First-principles data

1. Na3AgGe (Cmcm): r²SCAN field gradient Vzz (Ag) -17.9 ×10²¹ V/m², field gradient's asymmetry (Ag) 0.32, field gradient Vzz (Ge) -1.53 ×10²¹ V/m², field gradient's asymmetry (Ge) 0.35, quadrupole coupling size (Ge) 7.24 MHz, highest NQR line (Ge) 1.19 MHz
2. Ag$_2$Mg$_3$Ba$_2$ (C2/m): r²SCAN field gradient Vzz (Ba) 0.68 ×10²¹ V/m², field gradient's asymmetry (Ba) 0.21, quadrupole coupling size (Ba) 3.89 MHz, highest NQR line (Ba) 1.96 MHz, field gradient Vzz (Ag) 6.40 ×10²¹ V/m², field gradient's asymmetry (Ag) 0.72
3. Zr$_3$GeO$_8$ (I$\bar{4}$2m): r²SCAN field gradient Vzz (Ge) 4.90 ×10²¹ V/m², field gradient's asymmetry (Ge) 0.00, quadrupole coupling size (Ge) 23.2 MHz, highest NQR line (Ge) 3.87 MHz
4. Au$_5$RuLa$_8$ (I$\bar{4}$): r²SCAN field gradient Vzz (Ru) -21.1 ×10²¹ V/m², field gradient's asymmetry (Ru) 0.00, quadrupole coupling size (Ru) 235 MHz, highest NQR line (Ru) 70.4 MHz
5. Y$_6$GeSb$_3$Se$_2$ (C2/m): r2SCAN+rVV10 field gradient Vzz (Ge) -0.89 ×10²¹ V/m², field gradient's asymmetry (Ge) 0.30, quadrupole coupling size (Ge) 4.20 MHz, highest NQR line (Ge) 0.694 MHz, field gradient Vzz (Se) -2.07 ×10²¹ V/m², field gradient's asymmetry (Se) 0.00
6. Rb$_3$SI (Pnma): r2SCAN+rVV10 field gradient Vzz (S) 1.17 ×10²¹ V/m², field gradient's asymmetry (S) 0.18, quadrupole coupling size (S) 1.97 MHz, highest NQR line (S) 0.989 MHz, field gradient Vzz (I) 3.36 ×10²¹ V/m², field gradient's asymmetry (I) 0.92
7. Cu$_5$Pd$_2$La$_4$ (P2/m): r²SCAN field gradient Vzz (Pd) 11.9 ×10²¹ V/m², field gradient's asymmetry (Pd) 0.70, quadrupole coupling size (Pd) 191 MHz, highest NQR line (Pd) 53.0 MHz
8. Ga$_2$CuPd$_9$ (P4/mmm): r²SCAN field gradient Vzz (Cu) 0.67 ×10²¹ V/m², field gradient's asymmetry (Cu) 0.00, quadrupole coupling size (Cu) 3.58 MHz, highest NQR line (Cu) 1.79 MHz, field gradient Vzz (Ga) -0.42 ×10²¹ V/m², field gradient's asymmetry (Ga) 0.00
9. Tl$_6$SI$_4$ (P4/mnc): r2SCAN+rVV10 field gradient Vzz (S) 1.65 ×10²¹ V/m², field gradient's asymmetry (S) 0.00, quadrupole coupling size (S) 2.77 MHz, highest NQR line (S) 1.38 MHz, field gradient Vzz (I) 6.38 ×10²¹ V/m², field gradient's asymmetry (I) 0.41
10. Sc3FeIn3Ge2 (P-62m): r²SCAN field gradient Vzz (In) -12.0 ×10²¹ V/m², field gradient's asymmetry (In) 0.30, quadrupole coupling size (In) 224 MHz, highest NQR line (In) 37.1 MHz, field gradient Vzz (Ge) -6.61 ×10²¹ V/m², field gradient's asymmetry (Ge) 0.01
11. CuTl$_2$KCl$_5$ (I4cm): r2SCAN+U+rVV10 field gradient Vzz (K) 0.25 ×10²¹ V/m², field gradient's asymmetry (K) 0.01, quadrupole coupling size (K) 0.364 MHz, highest NQR line (K) 0.182 MHz, field gradient Vzz (Tl) -9.91 ×10²¹ V/m², field gradient's asymmetry (Tl) 0.49
12. Sn$_4$In$_3$AgSr$_2$ (P$\bar{4}$m2): r²SCAN field gradient Vzz (Sr) -0.81 ×10²¹ V/m², field gradient's asymmetry (Sr) 0.71, quadrupole coupling size (Sr) 6.01 MHz, highest NQR line (Sr) 0.959 MHz, field gradient Vzz (Ag) -2.29 ×10²¹ V/m², field gradient's asymmetry (Ag) 0.00
13. Hf$_2$CBi$_2$ (R$\bar{3}$m): r2SCAN+rVV10 field gradient Vzz (Bi) -81.7 ×10²¹ V/m², field gradient's asymmetry (Bi) 0.00, quadrupole coupling size (Bi) 834 MHz, highest NQR line (Bi) 139 MHz
14. RbSiAsS$_4$ (P2$_1$/m): r2SCAN+rVV10 field gradient Vzz (Rb) -2.70 ×10²¹ V/m², field gradient's asymmetry (Rb) 0.94, quadrupole coupling size (Rb) 8.73 MHz, highest NQR line (Rb) 4.97 MHz, field gradient Vzz (Si) -3.25 ×10²¹ V/m², field gradient's asymmetry (Si) 0.15
15. CrMn$_2$Li$_2$O$_6$ (P2$_1$): r2SCAN+U field gradient Vzz (Cr) 0.85 ×10²¹ V/m², field gradient's asymmetry (Cr) 0.74, quadrupole coupling size (Cr) 3.07 MHz, highest NQR line (Cr) 1.67 MHz
16. Pd$_7$CaGe$_2$ (I4/mmm): r²SCAN field gradient Vzz (Ca) -0.39 ×10²¹ V/m², field gradient's asymmetry (Ca) 0.00, quadrupole coupling size (Ca) 0.386 MHz, highest NQR line (Ca) 0.083 MHz, field gradient Vzz (Ge) -0.53 ×10²¹ V/m², field gradient's asymmetry (Ge) 0.00